CuO in #131, +0.75% biaxial strain in the (001) plane; PBE; lowest optical phonon frequency at Γ (imaginary shown as negative) 174.0 1/cm
ordered Al1.5Ga0.5O3 in #8, -3% biaxial strain in the (010) plane; r2SCAN; lowest optical phonon frequency at Γ (imaginary shown as negative) 164.4 1/cm
Mg2CdWSe6 in Imm2; PET-OMAD-S (machine-learned potential); lowest optical phonon frequency at Γ (imaginary shown as negative) -33.67 1/cm
GeNi3Si4 in #146; MACE-MPA-0 (machine-learned potential); lowest optical phonon frequency at Γ (imaginary shown as negative) 10.20 1/cm
Ga2O3 in R3m; PBEsol; lowest optical phonon frequency at Γ (imaginary shown as negative) 124.5 1/cm; orientationally averaged electronic relative permittivity ε_r,∞ 4.374; n_∞ (orientational average) 2.091 [measured: Ga2O3 (β, C2/m): electronic permittivity = 3.53, refractive index = 1.9 (approximate, near infrared)]
PtCoPd in #44; PET-OMat-S (machine-learned potential); lowest optical phonon frequency at Γ (imaginary shown as negative) 113.5 1/cm
rock-salt TlBr in #225, +2.4% uniaxial strain along [001]; PBEsol; lowest optical phonon frequency at Γ (imaginary shown as negative) 43.99 1/cm; orientationally averaged electronic relative permittivity ε_r,∞ 5.250 [measured: unstrained TlBr (Pm-3m): electronic permittivity = 5.4 (square of refractive index)]
PtHg2 in #123, +1.5% uniaxial strain along [110]; PBEsol; lowest optical phonon frequency at Γ (imaginary shown as negative) 50.40 1/cm
ordered AlSb0.25As0.75 in #156; LDA; lowest optical phonon frequency at Γ (imaginary shown as negative) 47.69 1/cm
ordered Ba0.5Ca0.5HfO3 in #123; PBEsol; lowest optical phonon frequency at Γ (imaginary shown as negative) -139.5 1/cm
1T-SnSe2, +3.6% shear strain between [1-100] and [0001]; LDA; lowest optical phonon frequency at Γ (imaginary shown as negative) 128.2 1/cm
SnPtSe4, free-standing 2D crystal, -1% biaxial strain in its plane; PBEsol; lowest optical phonon frequency at Γ (imaginary shown as negative) 78.49 1/cm
HfPtSi in #62; PBE; lowest optical phonon frequency at Γ (imaginary shown as negative) 71.68 1/cm
rock-salt NaBr in #225, +4.5% biaxial strain in the (001) plane, other dimensions held; PBEsol; lowest optical phonon frequency at Γ (imaginary shown as negative) 88.17 1/cm
CoRhNiAl3 in P4mm; PET-OMat-S (machine-learned potential); lowest optical phonon frequency at Γ (imaginary shown as negative) 128.9 1/cm
RbTe2O6 in Fd-3m, on the lattice of CsTe2O6; MACE-MPA-0 (machine-learned potential); lowest optical phonon frequency at Γ (imaginary shown as negative) 38.06 1/cm
vacancy-ordered double perovskite Cs2ZrI6, +0.8% biaxial strain in the (001) plane; PBEsol; lowest optical phonon frequency at Γ (imaginary shown as negative) 11.01 1/cm; orientationally averaged electronic relative permittivity ε_r,∞ 4.741; n_∞ (orientational average) 2.177
Na3BrI2 in #164, +3% biaxial strain in the (0001) plane; PBE; lowest optical phonon frequency at Γ (imaginary shown as negative) 40.30 1/cm; orientationally averaged electronic relative permittivity ε_r,∞ 3.147
ordered HgS0.2Se0.4Te0.4 in #160; Stillinger-Weber (force field); lowest optical phonon frequency at Γ (imaginary shown as negative) 24.13 1/cm
ordered Mg0.25Cd0.25Zn0.5Te in #115; MACE-MPA-0 (machine-learned potential); lowest optical phonon frequency at Γ (imaginary shown as negative) 35.13 1/cm
ordered Cd0.5Hg0.5S0.5Te0.5 in #160, at 1.5 GPa; r2SCAN; lowest optical phonon frequency at Γ (imaginary shown as negative) 18.54 1/cm
GaYN2 in P4/mmm; PET-MAD-S 1.6 (machine-learned potential); lowest optical phonon frequency at Γ (imaginary shown as negative) -246.1 1/cm
GeSn2SSe2 in #156; PET-OMAD-S (machine-learned potential); lowest optical phonon frequency at Γ (imaginary shown as negative) 41.56 1/cm
Al2NP in #164; rev-vdW-DF2; lowest optical phonon frequency at Γ (imaginary shown as negative) 143.8 1/cm
Pt2Al3 in #164; MACE-MPA-0 (machine-learned potential); lowest optical phonon frequency at Γ (imaginary shown as negative) 99.04 1/cm
Ru6PtNiSi4 in #6; PET-OMat-S (machine-learned potential); lowest optical phonon frequency at Γ (imaginary shown as negative) 93.20 1/cm
CuAu-ordered InGaSb2 in P-4m2, -1% biaxial strain in the (001) plane; PBEsol; lowest optical phonon frequency at Γ (imaginary shown as negative) 40.43 1/cm
Ti2IrNiSi2 in #11; PET-OMat-S (machine-learned potential); lowest optical phonon frequency at Γ (imaginary shown as negative) 95.69 1/cm
LiBeAs in #129, +2.25% biaxial strain in the (110) plane; PBE; lowest optical phonon frequency at Γ (imaginary shown as negative) 108.0 1/cm; orientationally averaged electronic relative permittivity ε_r,∞ 9.248; n_∞ (orientational average) 3.041
Li3As in P63/mmc; PBEsol; lowest optical phonon frequency at Γ (imaginary shown as negative) 83.53 1/cm; orientationally averaged electronic relative permittivity ε_r,∞ 7.598; n_∞ (orientational average) 2.756 [measured: refractive index = 2.28 (at 589 nm, only one index listed)]
Ga6AsSb5 in #8; MACE-MPA-0 (machine-learned potential); lowest optical phonon frequency at Γ (imaginary shown as negative) 45.87 1/cm
wurtzite AlSb, +1% biaxial strain in the (11-20) plane, other dimensions held; PBEsol; lowest optical phonon frequency at Γ (imaginary shown as negative) 46.30 1/cm